Task: estimate the r2SCAN+rVV10 result for CrSCl (space group R3m).
Answer: effective DOS N_v (T = 300 K) 4.5e+20 per cm³, energy separation to the next valence band of the same spin 0.52 eV and E_VBM − E_VBM(opposite spin) 0.76 eV

Task: estimate the r2SCAN+U result for nickel ultraphosphate (NiP₄O₁₁) (space group P1̄, triclinic).
Answer: effective DOS N_v (T = 300 K) 2e+20 per cm³, energy separation to the next valence band of the same spin 0.02 eV and E_VBM − E_VBM(opposite spin) 0.17 eV

Q: What does DFT (r2SCAN) give for CuAlCr4Se8 (space group F-43m)?
A: The effective DOS N_v (T = 300 K) is 2.6e+20 per cm³, the energy separation to the next valence band of the same spin is 0.00 eV and the E_VBM − E_VBM(opposite spin) is 0.00 eV.

Task: estimate the r2SCAN+U+rVV10 result for CrTlCsCl₆ (space group P312, trigonal).
Answer: effective DOS N_v (T = 300 K) 1.1e+21 per cm³, energy separation to the next valence band of the same spin 1.57 eV and E_VBM − E_VBM(opposite spin) 1.39 eV